Compound, System, Method, Remark, Result
amorphous indium zinc oxide with an atomic In:Zn ratio of 2:1, "O atom (bonded to 2 In and 1 Zn at 1.89 to 2.21 Å), quenched sample no. 6, free of defects", r2SCAN, such values missed their lab check; a learned potential made the glass, quadrupole coupling C_Q of ¹⁷O 4.50 MHz; field-gradient asymmetry η 0.45
"amorphous multicomponent oxide with In, Ga and Zn cations in a mole ratio of 2:1:3", "O atom (bonded to 2 In and 2 Zn; 3.34 Å from the defect) at an O vacancy holding two H (charge +2; as one H on metal and a hydroxyl; the missing O was bonded to 4 In; nearest metals In at 2.2 Å, In at 2.2 Å, In at 2.5 Å, Zn at 3.0 Å and In at 3.1 Å)", r2SCAN, such values missed their lab check; a learned potential made the glass; includes a lasting rearrangement of the glass, quadrupole coupling C_Q of ¹⁷O 3.53 MHz; field-gradient asymmetry η 0.43
amorphous In-Ga-Zn oxide (In:Ga:Zn = 3:2:1), "O atom (bonded to 2 In and 1 Ga at 1.90 to 2.15 Å), defect-free, quenched sample 3", r2SCAN, such values missed their lab check; a learned potential made the glass, quadrupole coupling C_Q of ¹⁷O 3.64 MHz; field-gradient asymmetry η 0.37
amorphous gallium zinc oxide with an atomic Ga:Zn ratio of 1:5, "O atom (bonded to 1 Ga and 2 Zn; 3.08 Å from the defect) at an O vacancy holding one H (charge -1; as H on metal; the missing O was bonded to 1 Ga and 3 Zn; nearest metals Ga at 1.7 Å, Zn at 1.8 Å, Zn at 2.3 Å, Zn at 2.6 Å and Zn at 3.1 Å)", r2SCAN, "such values missed their lab check; a learned potential made the glass; it may ionize in a larger cell; metals trap two of the electrons, and in HSE06 such forms are almost never as stable as charge +1", quadrupole coupling C_Q of ¹⁷O -5.36 MHz; field-gradient asymmetry η 0.72
amorphous gallium zinc oxide with an atomic Ga:Zn ratio of 1:2, "O atom (bonded to 1 Ga and 3 Zn; 3.13 Å from the defect) at an O vacancy holding one H (charge -1; as H on metal; the missing O was bonded to 1 Ga and 3 Zn; nearest metals Zn at 1.7 Å, Ga at 1.9 Å, Zn at 1.9 Å, Zn at 2.0 Å and Zn at 3.5 Å)", r2SCAN, "such values missed their lab check; a learned potential made the glass; it may ionize in a larger cell; metals trap two of the electrons, and in HSE06 such forms are almost never as stable as charge +1", quadrupole coupling C_Q of ¹⁷O -2.61 MHz; field-gradient asymmetry η 0.54
amorphous In-Ga oxide (In:Ga = 1:1), "O atom (bonded to 1 In and 2 Ga at 1.87 to 2.25 Å), defect-free, quenched sample 6", HSE06 on r2SCAN geometries, "such values missed their lab check; a learned potential made the glass; the sign means little, as η is near 1", quadrupole coupling C_Q of ¹⁷O 3.50 MHz
amorphous gallium zinc oxide with an atomic Ga:Zn ratio of 5:1, "O atom (bonded to 2 Ga and 1 Zn; 2.85 Å from the defect) at interstitial H (charge -1; as a hydroxyl; nearest metals Ga at 2.3 Å, Ga at 2.4 Å, Ga at 2.6 Å, Ga at 2.7 Å and Zn at 3.1 Å)", LAK on r2SCAN geometries, such values missed their lab check; a learned potential made the glass; metals trap two of the electrons, quadrupole coupling C_Q of ¹⁷O 5.26 MHz
amorphous Ga-Zn oxide (Ga:Zn = 1:1), "O atom (bonded to 2 Ga and 1 Zn; 2.10 Å from the defect) at interstitial H (charge +1; as a hydroxyl; nearest metals Zn at 2.4 Å, Ga at 2.4 Å, Zn at 2.4 Å, Ga at 2.6 Å and Zn at 3.0 Å)", r2SCAN, such values missed their lab check; a learned potential made the glass, quadrupole coupling C_Q of ¹⁷O 4.28 MHz; field-gradient asymmetry η 0.18
"amorphous multicomponent oxide with In, Ga and Zn cations in a mole ratio of 1:1:4", "O atom (bonded to 1 Ga and 2 Zn; to 1 Ga and 3 Zn without the defect; 2.72 Å from the defect) at an O vacancy (charge 0; the missing O was bonded to 2 Ga and 2 Zn; nearest metals Ga at 1.5 Å, Ga at 1.6 Å, Zn at 2.5 Å, Zn at 2.8 Å and Zn at 3.3 Å)", HSE06 on r2SCAN geometries, such values missed their lab check; a learned potential made the glass; includes a lasting rearrangement of the glass, quadrupole coupling C_Q of ¹⁷O 4.79 MHz
amorphous indium gallium oxide with an atomic In:Ga ratio of 2:1, "O atom (bonded to 2 In and 1 Ga; 3.00 Å from the defect) at interstitial H (charge -1; as H on metal; nearest metals In at 1.8 Å, In at 2.0 Å, Ga at 2.7 Å, In at 3.5 Å and In at 3.6 Å)", HSE06 on r2SCAN geometries, such values missed their lab check; a learned potential made the glass; usually not the lowest form at this charge; includes a lasting rearrangement of the glass, quadrupole coupling C_Q of ¹⁷O 5.01 MHz
"amorphous multicomponent oxide with In, Ga and Zn cations in a mole ratio of 2:1:1", "O atom (bonded to 3 In; 3.14 Å from the defect) at an O vacancy with one H 3.4 Å away (charge -1; as H on metal; the missing O was bonded to 3 In and 1 Zn; the metals nearest to the vacant site are Ga at 1.6 Å, In at 1.7 Å, In at 2.4 Å, Zn at 3.0 Å and In at 3.6 Å)", r2SCAN, "such values missed their lab check; a learned potential made the glass; metals trap two of the electrons, and in HSE06 such forms are almost never as stable as charge +1", quadrupole coupling C_Q of ¹⁷O 3.99 MHz; field-gradient asymmetry η 0.53
amorphous In-Zn oxide (In:Zn = 1:2), "O atom (bonded to 2 In and 2 Zn at 1.98 to 2.35 Å), defect-free, quenched sample 3", HSE06 on r2SCAN geometries, such values missed their lab check; a learned potential made the glass, quadrupole coupling C_Q of ¹⁷O 2.56 MHz
amorphous In-Ga-Zn oxide (In:Ga:Zn = 5:1:6), "O atom (bonded to 2 In and 2 Zn at 2.08 to 2.16 Å), defect-free, quenched sample 7", r2SCAN, such values missed their lab check; a learned potential made the glass, quadrupole coupling C_Q of ¹⁷O 2.67 MHz; field-gradient asymmetry η 0.38
amorphous gallium zinc oxide with an atomic Ga:Zn ratio of 2:1, "O atom (bonded to 1 Ga and 2 Zn; 2.66 Å from the defect) at an O vacancy (charge +2; the missing O was bonded to 2 Ga and 1 Zn; nearest metals Zn at 1.8 Å, Ga at 2.1 Å, Ga at 2.6 Å, Zn at 3.0 Å and Ga at 3.3 Å)", HSE06 on r2SCAN geometries, such values missed their lab check; a learned potential made the glass, quadrupole coupling C_Q of ¹⁷O 5.16 MHz
"amorphous multicomponent oxide with In, Ga and Zn cations in a mole ratio of 2:1:2", "O atom (neighbours Ga at 1.81 Å (which has 4 O), Zn at 2.01 Å (3 O), In at 2.43 Å (6 O), In at 2.51 Å (6 O); 3.15 Å from the defect) at an O vacancy (charge 0; the missing O was bonded to 3 In and 1 Zn; nearest metals In at 1.7 Å, Zn at 1.8 Å, In at 2.1 Å, In at 2.6 Å and Zn at 3.5 Å)", r2SCAN, such values missed their lab check; a learned potential made the glass, quadrupole coupling C_Q of ¹⁷O -2.92 MHz; field-gradient asymmetry η 0.72
amorphous indium gallium oxide with an atomic In:Ga ratio of 1:2, "O atom (bonded to 1 In and 2 Ga at 1.82 to 2.03 Å), quenched sample no. 8, free of defects", HSE06 on r2SCAN geometries, such values missed their lab check; a learned potential made the glass, quadrupole coupling C_Q of ¹⁷O 5.67 MHz
amorphous In-Ga-Zn oxide (In:Ga:Zn = 3:1:1), "O atom (bonded to 4 In; to 3 In, 1 Ga and 1 Zn without the defect; 1.73 Å from the defect) at an O vacancy (charge +2; the missing O was bonded to 4 In; nearest metals In at 2.2 Å, In at 2.4 Å, In at 2.5 Å, In at 2.8 Å and Zn at 3.3 Å)", r2SCAN, "such values missed their lab check; a learned potential made the glass; includes a lasting rearrangement of the glass; the sign means little, as η is near 1", quadrupole coupling C_Q of ¹⁷O 1.00 MHz; field-gradient asymmetry η 0.93
"amorphous multicomponent oxide with In, Ga and Zn cations in a mole ratio of 1:4:1", "O atom (of a hydroxyl; neighbours Ga at 2.02 Å (which has 5 O), Zn at 2.04 Å (3 O), In at 2.29 Å (6 O); H at 0.974 Å; 0.97 Å from the defect) at interstitial H (charge -1; as a hydroxyl; nearest metals Zn at 2.3 Å, Ga at 2.3 Å, In at 2.5 Å, Ga at 2.8 Å and Ga at 3.0 Å)", LAK on r2SCAN geometries, "such values missed their lab check; a learned potential made the glass; metals trap two of the electrons, and in HSE06 such forms are almost never as stable as charge +1", quadrupole coupling C_Q of ¹⁷O -5.59 MHz; field-gradient asymmetry η 0.15
"amorphous multicomponent oxide with In, Ga and Zn cations in a mole ratio of 2:3:1", "O atom (bonded to 3 Ga; 3.49 Å from the defect) at an O vacancy holding one H (charge -1; as H on metal; the missing O was bonded to 1 In, 2 Ga and 1 Zn; nearest metals In at 1.6 Å, Ga at 2.0 Å, Ga at 2.1 Å, Zn at 2.7 Å and Ga at 3.5 Å)", HSE06 on r2SCAN geometries, "such values missed their lab check; a learned potential made the glass; it may ionize in a larger cell; metals trap two of the electrons, and in HSE06 such forms are almost never as stable as charge +1", quadrupole coupling C_Q of ¹⁷O 5.07 MHz
amorphous In-Ga-Zn oxide (In:Ga:Zn = 5:1:3), "O atom (bonded to 4 In at 2.15 to 2.22 Å), defect-free, quenched sample 5", HSE06 on r2SCAN geometries, such values missed their lab check; a learned potential made the glass, quadrupole coupling C_Q of ¹⁷O 3.61 MHz
amorphous In-Zn oxide (In:Zn = 5:1), "O atom (bonded to 4 In; 3.03 Å from the defect) at an O vacancy holding one H (charge +1; as H on metal; the missing O was bonded to 3 In; nearest metals In at 2.0 Å, In at 2.3 Å, In at 2.3 Å, Zn at 3.0 Å and In at 3.4 Å)", r2SCAN, such values missed their lab check; a learned potential made the glass, quadrupole coupling C_Q of ¹⁷O -2.11 MHz; field-gradient asymmetry η 0.46
amorphous indium gallium oxide with an atomic In:Ga ratio of 3:1, "O atom (bonded to 3 In and 1 Ga at 2.02 to 2.22 Å), quenched sample no. 7, free of defects", r2SCAN, such values missed their lab check; a learned potential made the glass, quadrupole coupling C_Q of ¹⁷O 3.26 MHz; field-gradient asymmetry η 0.57
"InGaZnO4 (amorphous, quench rate = 3 K/ps)", "O atom (bonded to 1 In and 2 Ga; 2.96 Å from the defect) at an O vacancy (charge 0; the missing O was bonded to 1 In, 1 Ga and 1 Zn; nearest metals Zn at 1.5 Å, In at 1.6 Å, Ga at 2.6 Å, Ga at 3.3 Å and In at 3.7 Å)", HSE06 on r2SCAN geometries, "such values missed their lab check; a learned potential made the glass; the sign means little, as η is near 1", quadrupole coupling C_Q of ¹⁷O -4.47 MHz
"amorphous multicomponent oxide with In, Ga and Zn cations in a mole ratio of 1:1:2", "O atom (bonded to 3 In; 3.12 Å from the defect) at an O vacancy (charge 0; the missing O was bonded to 2 In and 1 Ga; nearest metals Ga at 1.5 Å, In at 1.7 Å, In at 2.2 Å, Ga at 3.3 Å and Ga at 3.5 Å)", HSE06 on r2SCAN geometries, such values missed their lab check; a learned potential made the glass, quadrupole coupling C_Q of ¹⁷O 5.01 MHz
amorphous indium zinc oxide with an atomic In:Zn ratio of 1:3, "O atom (bonded to 4 In; 3.89 Å from the defect) at interstitial H (charge +1; as a hydroxyl; nearest metals Zn at 2.3 Å, Zn at 2.4 Å, In at 2.7 Å, Zn at 2.9 Å and Zn at 3.2 Å)", r2SCAN, such values missed their lab check; a learned potential made the glass; includes a lasting rearrangement of the glass, quadrupole coupling C_Q of ¹⁷O 2.26 MHz; field-gradient asymmetry η 0.59
amorphous Ga2O3 (a-Ga2O3), "O atom (bonded to 3 Ga; 3.17 Å from the defect) at an O vacancy (charge +2; the missing O was bonded to 4 Ga; nearest metals Ga at 2.0 Å, Ga at 2.1 Å, Ga at 2.5 Å, Ga at 2.7 Å and Ga at 3.1 Å)", r2SCAN, such values missed their lab check; a learned potential made the glass, quadrupole coupling C_Q of ¹⁷O 5.22 MHz; field-gradient asymmetry η 0.61
"amorphous multicomponent oxide with In, Ga and Zn cations in a mole ratio of 10:1:1", "O atom (bonded to 3 In and 1 Zn; 3.23 Å from the defect) at an O vacancy holding one H (charge -1; as H on metal; the missing O was bonded to 4 In; nearest metals In at 2.0 Å, In at 2.5 Å, In at 2.5 Å, Ga at 2.7 Å and In at 3.2 Å)", HSE06 on r2SCAN geometries, "such values missed their lab check; a learned potential made the glass; it may ionize in a larger cell; metals trap two of the electrons, and in HSE06 such forms are almost never as stable as charge +1; includes a lasting rearrangement of the glass", quadrupole coupling C_Q of ¹⁷O 3.40 MHz
"amorphous multicomponent oxide with In, Ga and Zn cations in a mole ratio of 4:1:1", "O atom (bonded to 4 In; 3.26 Å from the defect) at an O vacancy (charge 0; the missing O was bonded to 3 In and 1 Zn; nearest metals In at 1.9 Å, In at 2.2 Å, Zn at 2.5 Å, In at 2.6 Å and Ga at 3.2 Å)", HSE06 on r2SCAN geometries, such values missed their lab check; a learned potential made the glass, quadrupole coupling C_Q of ¹⁷O 2.45 MHz
amorphous In-Ga-Zn oxide (In:Ga:Zn = 1:3:2), "O atom (bonded to 1 In, 1 Ga and 2 Zn at 1.88 to 2.13 Å), defect-free, quenched sample 6", HSE06 on r2SCAN geometries, such values missed their lab check; a learned potential made the glass, quadrupole coupling C_Q of ¹⁷O 1.94 MHz
amorphous In-Zn oxide (In:Zn = 1:5), "O atom (bonded to 4 Zn at 1.96 to 2.19 Å), defect-free, quenched sample 6", r2SCAN, such values missed their lab check; a learned potential made the glass, quadrupole coupling C_Q of ¹⁷O -2.09 MHz; field-gradient asymmetry η 0.51
"amorphous multicomponent oxide with In, Ga and Zn cations in a mole ratio of 1:2:1", "O atom (bonded to 3 In and 1 Ga at 1.86 to 2.29 Å), quenched sample no. 8, free of defects", HSE06 on r2SCAN geometries, such values missed their lab check; a learned potential made the glass, quadrupole coupling C_Q of ¹⁷O 1.77 MHz